Simulation summary

With HSE, we obtain for a (110) thin film of CuLa3O6 (about 10 Å thick (on the ordered crystal's own axes), with Se for the outermost O) a valence band maximum below the vacuum level of 6.17 eV.
With PET-OMAD-S (machine-learned potential), we obtain for the (11-20) surface of BaSrAg2Zn2 [P-3m1] (9.2 Å film) a surface energy per unit area of 0.63 J m-2.
With HSE, we obtain for SrCaCu2P2 [P-3m1] (remark: doubtful) a theoretical min. direct gap of 1.152 eV.
Calculations on monoclinic Ag5Pd5Mg2 [C2/m] with SevenNet-l3i5 (machine-learned potential) yield a cell volume per atom of 16.8 Å^3/atom.
Calculations on orthorhombic BiSF [Pnma] with r2SCAN+D3(BJ) yield a unit-cell parameter a of 6.697 Å, a b lattice parameter of 3.915 Å and a lattice constant c of 8.567 Å.
With DFT-LDA, we obtain for orthorhombic ordered ZnS0.2Te0.8(100) [Imm2] (8.4 Å film) a valence band maximum below the vacuum level of 5.48 eV.
With PET-OMat-S (machine-learned potential), we obtain for the Ir_Co defect in tetragonal RuCoSrGe2 [I-4m2] (1 in 5) an energy of substitution of -0.71 eV.
Calculations on B substituting for C in Ti2C [Fd-3m] (25% B) with OFR2 yield a D(E) averaged from about 0.4 eV below to about 0.4 eV above EF of 0.608 states/eV per atom.
Calculations on the neutral V_S defect in hexagonal ordered YTe0.5S0.5 [P63/mmc] (32-atom cell) with HSE yield a D(E) averaged from about 0.4 eV below to about 0.4 eV above EF of 0.358 states/eV per atom.
With DFT-LDA, we obtain for orthorhombic ordered PbTe0.5Se0.5 [Pmmm] a formation energy per atom of -0.43 eV atom⁻¹.
Calculations on the neutral H_i defect in orthorhombic Al2Sc [Cmmm] (72-atom cell) with GGA-PBEsol yield a D(E) averaged from about 0.4 eV below to about 0.4 eV above EF of 0.390 states/eV per atom.
Calculations on orthorhombic Al4Ni2HfY(010) [Amm2] (10.1 Å film) with HISS yield a workfunction of 4.21 eV.
Calculations on Ti substituting for Ta (16-fold site) in Ta [P63/mmc] (1 in 36) with HSE yield an energy of substitution of 0.87 eV.
With r2SCAN+D3(BJ), we obtain for hexagonal Ga3Ba(10-11) [P63/mmc] (14.5 Å film) (remark: doubtful: it includes the strain energy of another functional's geometry) a surface energy per unit area of 0.74 J m-2.
With GAM, we obtain for the Ta_Hf defect in tetragonal HfSb2 [I4/mcm] (1 in 8) a D(E) averaged from about 0.4 eV below to about 0.4 eV above EF of 0.442 states/eV per atom.
With SOGGA, we obtain for hexagonal Sn2Sc6Si(10-10) [P-62m] (19.9 Å film) a workfunction of 3.60 eV.
Calculations on the neutral V_O defect (site 2 of 4) in orthorhombic Ga4Cu3InO8 [Pmm2] (32-atom cell) with vdW-DF-cx yield a largest atomic spin magnetic moment of 0.000 μ_B.
With HSE, we obtain for hexagonal SnSc4C2Se(11-20) [P-6m2] (8.5 Å film) an EA of 3.35 eV.
Calculations on Ti3MoGa2 [Cmmm] with r²SCAN yield a formation energy per atom of -0.50 eV atom⁻¹.
Calculations on a neutral Ru interstitial in SrCaRu2Ge2 [P4mm] (24-atom cell) with r²SCAN yield a maximum host-atom displacement of 0.334 Å.
Calculations on rhombohedral NiHg2TeO6 [R-3] with B3LYP (remark: not the ground state) yield a theoretical largest gap near EF of 2.060 eV, a theoretical HOMO-LUMO energy gap ΔEHL of 2.060 eV and a largest atomic spin magnetic moment of 1.739 μ_B.
With HSEsol, we obtain for P substituting for Te in Hf6NiTe2 [P31m] (1 in 6) a D(E) averaged from about 0.4 eV below to about 0.4 eV above EF of 0.448 states/eV per atom.
With GGA-PBEsol, we obtain for hexagonal Ga3InAg3(0001) [P63/mmc] (11.9 Å film) (remark: doubtful) a D(E) averaged from about 0.2 eV below to about 0.2 eV above EF of 0.450 states/eV per atom.
Calculations on the neutral V_Sb defect (next to 1 Al and 3 In) in monoclinic Al2In5As4Sb3 [Cm] (28-atom cell, from the pure elements) with AM05 (remark: doubtful: it includes the strain energy of another functional's geometry) yield an E_form of 2.36 eV.